DFT results

compound, system, functional, remark, effective U parameter (correlation energy) [eV]
substitutional nitrogen impurity (N_O) in amorphous InGaZnO₄ prepared by melt quenching at 3 K/ps, "at an O site originally bonded to Zn at 1.98 Å, In at 2.15 Å, In at 2.17 Å, In at 2.19 Å", HSE06 hybrid DFT, "a learned potential made the glass; not checked against measurements, and a related check on crystals missed; a single hole may be bound too weakly; one site in one model", -0.03